Calculated properties

Task: estimate the r2SCAN ΔSCF result for a Ga atom (neighbours O at 1.79, 1.82, 1.84 and 1.90 Å; nearest metal In at 2.83 Å; 2.52 Å from the defect) at an O vacancy (charge +2; the missing O was bonded to 2 In, 1 Ga and 1 Zn; nearest metals Zn at 2.0 Å, Ga at 2.5 Å, In at 2.6 Å, In at 2.7 Å and Ga at 2.8 Å) in amorphous InGaZnO_x (In/Ga/Zn molar ratio 2/1/2) (remark: not checked against measurements; a learned potential made the glass; without the cell's charged background, about 0.2 eV higher per unit of positive charge).
Answer: Ga 2p XPS binding energy shift vs. the mean over Ga atoms in the defect-free film 0.27 eV

Task: estimate the HSE06 on r2SCAN geometries result for V-doped 4H-SiC (P6₃mc, 1.3×10²¹ cm⁻³, 2.78% of C sites substituted) (dopants neutral and periodically repeated, site with 4 Si nearest neighbours (hexagonal), cell held at the undoped r2SCAN lattice, Wyckoff site symmetry m, SOC off) (remark: not checked against measurements; another form is close in energy, and other methods may prefer it).
Answer: computed mean position of the second-lowest majority-spin-channel impurity band within the gap with respect to the valence-band top 0.76 eV, computed second-lowest majority-spin in-gap impurity band bottom above the VBM 0.53 eV, computed top edge of the second-lowest spin-majority impurity band in the band gap relative to the valence band maximum 1.01 eV, occupancy of the second-lowest majority-spin band of impurity states in the forbidden gap 100 %, V-projected weight of the second-lowest majority-spin impurity band within the bandgap 49 % and proportion of the second-lowest in-gap impurity band localised on the neighbours of V (majority spin) 19 %

Task: estimate the RPBE on r2SCAN geometries result for the recoil ejection of N from the surface of TiN(111), with a full layer of F in the places of the next N (kick along the outward normal to the N atom, which has 6 N-Ti bonds to the surface and lies 2.45 Å below the highest atom, 0.93 nm² cell at 0 K) (remark: not checked against measurements).
Answer: unrelaxed removal energy of neutral N (all atoms fixed) 7.76 eV

Task: estimate the transition-state theory on HSE06-D3(BJ)//r2SCAN+rVV10 result for the reaction F* + H* → HF(g) (recombinative desorption) at neighbouring atoms of two dimers in one row (Ge-F and Ge-H) on otherwise H-terminated Ge(001)-(2×1) (surface cell area 2.56 nm²) (remark: r2SCAN+rVV10 missed its lab check on barriers).
Answer: log10 k (k in s⁻¹) at 300 °C -3.4, log10 k (k in s⁻¹) at 400 °C -1.0 and log10 k (k in s⁻¹) at 500 °C 0.9

Q: What does r2SCAN+rVV10//rev-vdW-DF2 give for (CH3)3CNH2 adsorbed on Ru(0001) precovered with 1.9 chd per nm² (1.59 nm² cell, chd: 1,3-cyclohexadiene) (remark: the same calculation in rev-vdW-DF2 missed its lab check on clean surfaces; the clean surface's cell may differ in width)?
A: The adsorption energy penalty vs. the clean surface (positive = weaker binding) is 0.42 eV.

Task: estimate the ωB97X-D3(BJ) result for the transition state of the gas-phase oxidative addition RhCl(PF3) + CH3OH → RhH(CH3O)Cl(PF3) (singlet path).
Answer: absolute value of the imaginary frequency 1136 cm⁻¹, additional inter-reactant Rh–C bond distance 2.54 Å, order of the additional rhodium-carbon bond between the two reacting species from Mayer analysis 0.13 and sum of Hirshfeld charges on the atoms of the first reactant 0.05 e

Q: What does PBEsol on r2SCAN geometries give for an extra Ir atom in amorphous MgAl2O4 (charge 0, mean over cells' lowest sites) (remark: not checked against measurements; a learned potential made the glass)?
A: The E_sol vs. bulk Ir is 4.56 eV and the E_sol vs. isolated Ir atom is -3.81 eV.

Q: What does ωB97M-V//ωB97X-D3(BJ) give for the protonolysis reaction RhF₆ + CH₃C(O)OH → Rh(CH₃C(O)O)F₅ + HF in the gas phase (remark: this method missed its lab check on transition metals' reaction enthalpies)?
A: The molar reaction enthalpy ΔrH at T = 298 K is -106.9 kJ/mol, the Gibbs free energy of reaction at 100 °C and 1 bar is -104.9 kJ/mol, the Gibbs free energy of reaction at 200 °C and 1 bar is -104.2 kJ/mol, the Gibbs free energy of reaction at 300 °C and 1 bar is -103.7 kJ/mol and the Gibbs free energy of reaction at 400 °C and 1 bar is -103.3 kJ/mol.

Task: estimate the rev-vdW-DF2 on r2SCAN+rVV10 geometries result for the reaction Ge-Se + H2 → Ge-H + H-Se of one molecule with one Ge-Se bond in non-crystalline GeSe (a single typical 2.52 Å bond between the attacked Ge (bound to 3 Se) and the leaving Se (bound to 2 Ge, bond angle 109°)) (remark: barely checked against measurements; a learned potential made the glass; probably about 0.2 eV too low, to judge by coupled cluster on molecules; the attacked bond doesn't fully break; includes a lasting rearrangement of the glass).
Answer: saddle-point energy (isolated molecule + pristine glass taken as zero) 1.70 eV

Task: estimate the HISS result for near-interface Al_Ga in an a-Al₂O₃/a-InGaZnO₄ stack (1.1 Å from interface 1 in a-InGaZnO₄, coordinated by 4 O) (remark: one site in one model; the same calculation in HSE06 missed its lab check).
Answer: Et − Ev (+1/0), a-InGaZnO₄ 1.55 eV

Q: What does HSE06 give for a Ga atom (bonded to 2 O at 1.78 to 2.04 Å and 2 N at 1.91 to 1.92 Å; 2.0 Å from the defect's centre; 0.7 Å into the GaN from the interface at the Ga face (0001) of GaN) at an N vacancy (charge 0; spin moment 1 μB; 1.3 Å into the GaN from the interface at the Ga face (0001) of GaN) in a stack of SiO₂ on polar GaN surfaces (remark: one small model of the interface; atoms move off their sites)?
A: The net charge on Ga from ground-state IAO population analysis is 0.99 e.

Task: estimate the r²SCAN result for a Ge–Li defect pair (Ge_Al–Li_Al) in wurtzite AlN (space group P6₃mc) (q = -1).
Answer: Bader partial charge q on one nitrogen atom lying 1.2 Å from the defect center -2.06 e, Bader partial charge q on one nitrogen atom lying 2.1 Å from the defect center -2.15 e, ⟨q_Bader⟩ over 2 N atoms at 2.5 Å from the defect centre -2.37 e, ⟨q_Bader⟩ over 4 Al atoms at 2.7 Å from the defect centre 2.41 e, ⟨q_Bader⟩ over 2 N atoms at 3.0 Å from the defect centre -2.17 e and Bader partial charge q on one nitrogen atom lying 3.4 Å from the defect center -2.37 e

Q: What does LDA give for N-substituted BaTiO₃ perovskite (2 N replacing O, 1 O vacancy, 8-f.u. cell) (most stable configuration found, fully relaxed, P1 symmetry, pseudocubic a ≤ b ≤ c, clamped single-domain values at 0 K) (remark: the same calculation in r2SCAN+rVV10 missed its lab check; a very soft mode makes the permittivity uncertain along one axis; functionals disagree over twofold along one direction; the cell is polar, so this may be a frozen ferroelectric's response)?
A: The average static dielectric constant is 319, the static κ along the a axis is 830, the static dielectric constant along b is 80.6 and the static εr along c is 49.4.

Task: estimate the rev-vdW-DF2 result for *Al(CH₃)₂Cl decomposition to *Al(CH₃)Cl + *CH₃ over the Al-terminated (110) facet of Al₃Ta already covered by 7.2 Br adatoms per nm² (1.4 nm² surface supercell) (remark: this method missed its lab check on clean surfaces' barriers; the surface itself rearranges; the layer rearranges into a lower form than its reference; the barrier may be far too high, as the path may not begin at the reactant's lowest pose; counts from the reactant's rearranged layer; the top may be too high, as its layer is in a higher form than the reactant's; may include a further rebuilding of the surface).
Answer: Ea from the adsorbed reactant 1.34 eV

Q: What does harmonic transition-state theory on rev-vdW-DF2 give for the dissociation of adsorbed cyclo[CH(SiI₃)CHCHCHCH] into adsorbed Cp and SiI₃ on the Si-terminated HfSi(210) surface (lattice parameters b < c < a) (remark: this method missed its lab check on barriers; it probably has a faster way to split; further bonds break past the saddle)?
A: The log10(kf/s⁻¹) at 200 °C is 9.3, the log10(kf/s⁻¹) at 300 °C is 10.1, the log10(kf/s⁻¹) at 400 °C is 10.6 and the log10 of the reactive uptake coefficient per gas-surface collision at T = 300 °C is 0.0.

Task: estimate the DD-PBE0 on HSE06 geometries result for a Ti–Zr defect pair (Ti_Hf–Zr_Hf) in HfO₂ (space group Pca2₁) (charge -2, spin 1, about C1 symmetry, nucleus: Zr with 7 O at 2.03 to 2.35 Å, part of the defect, 3.67 Å from the atom with the most spin) (remark: the electron may be partly the host's own).
Answer: spin density integrated over the atom's Voronoi cell 0.013 electrons

Q: What does r2SCAN+rVV10 give for the reaction HCl(g) → HCl(surface, split or whole) on Si₀.₅Ge₀.₅(100)-(2×1) with one H per dimer atom, after taking up 3.3 HCl per nm² (surface unit cell of 1.23 nm²) (remark: this method missed its lab check on metals; a rebuilt layer, which a real surface needn't reach; one random arrangement of the alloy)?
A: The mean differential reaction energy over the range from zero to this coverage is -0.92 eV and the average ΔE of reaction over the coverage range from 2.4 per nm² to the present coverage is -0.73 eV.

Task: estimate the PBEsol on HSE06 geometries result for Mn on Ga's site next to Sc on Ga's site in wurtzite GaN (space group P63mc) (charge -1, spin 5/2, about Cs symmetry, nucleus: Ga with 4 N at 1.91 to 1.97 Å, 3.17 Å from the atom with the most spin) (remark: the isotropic part lacks core polarization).
Answer: A_iso(⁶⁹Ga) 10.9 MHz and ⁶⁹Ga anisotropic hyperfine parameter b (A∥ = a + 2b) 0.65 MHz

Task: estimate the DLPNO-CCSD(T)/CBS//B3LYP-D4 plus ωB97M-V/SMD solvation result for Si–Si bond rupture in aqueous medium with F⁻ as the etching species (silicon represented by the cluster SiH(SiH₃)₂–SiH₃) (cluster-continuum, 1 added explicit waters, etchant at 1 M, addition–elimination via an adduct) (remark: this method missed its lab check; no saddle was found, so a constrained structure stands in for it; with so few waters the separated reactants lie too high, so the etchant seems too reactive).
Answer: relative Gibbs energy of TS1 (Si-F formation, 25 °C, separated reactants taken as zero) 28.7 kJ/mol

Task: estimate the rev-vdW-DF2 result for solid Al(C9H16NO2)3 (C9H16NO2 has SMILES CCOCCN=C(C)C=C(C)[O-]) (molecular crystal, space group P21/c, 4 formula units per primitive cell, hypothetical packing copied from the Ga analogue).
Answer: mass per unit volume 1.216 g/cm³ and lattice parameter along the unique axis 8.527 Å

Q: What does LAK on r2SCAN geometries give for a Zn atom (bonded to 4 O at 1.93 to 2.01 Å) (the higher in coupling of 2 such) in amorphous In-Zn mixed oxide with a molar In-to-Zn ratio of 1:5 (non-defective cell, melt-quench realization 4) (remark: such values missed their lab check; a learned potential made the glass)?
A: The ⁶⁷Zn quadrupole coupling constant (C_Q) is 5.4 MHz.

Task: estimate the HSE06 on r2SCAN geometries result for an O atom (bonded to 1 Ga and 2 Zn; 3.63 Å from the defect) at an O vacancy holding two H (charge 0; as two H on metals; the missing O was bonded to 1 In, 1 Ga and 1 Zn; nearest metals Zn at 2.1 Å, Ga at 2.2 Å, In at 2.6 Å, Ga at 2.8 Å and Zn at 3.1 Å) in amorphous InGaZnO_x (In/Ga/Zn molar ratio 1/4/1) (remark: such values missed their lab check; a learned potential made the glass).
Answer: oxygen-17 quadrupolar coupling C_Q -3.53 MHz

Q: What does PBEsol ΔSCF on r2SCAN+rVV10 geometries give for a C atom (bonded to 3 H and C) of intact adsorbed EtSH on bare 4H-polytype SiC(112̄0) (areal coverage of 0.93 per square nanometer) (remark: its lab check passed, but had no case like this; at best metastable, as a reacted form is lower)?
A: The C 1s binding energy (referenced to the vacuum level of the adsorbate-free surface, calibrated to one measured line) is 290.61 eV and the C 1s chemical shift referenced to the substrate's own C 1s line is 2.51 eV.

Task: estimate the PBEsol on r2SCAN geometries result for Ni-site V in amorphous Ni₅₅W₄₅ (averaged over the different sites) (remark: not checked against measurements; a learned potential made the glass).
Answer: formation energy of the substitutional atom, bulk V and Ni references 0.04 eV